Calculated properties

Calculations on GaAlN2 [Cm] with SevenNet-l3i5+D3(BJ) (machine-learned potential) yield a volume per atom of 10.9 A^3/atom.